{"compound": "Ruddlesden-Popper Sr2TiO4", "space_group": "I4/mmm", "system": "at 5 GPa", "method": "PET-OMAD-S (machine-learned potential)", "lowest zone-center optical phonon frequency (negative if imaginary) [1/cm]": 125.0}
{"compound": "TiTaW2Mo4", "space_group": "R-3m, No. 166", "method": "SevenNet-0 (machine-learned potential)", "lowest zone-center optical phonon frequency (negative if imaginary) [1/cm]": 74.53}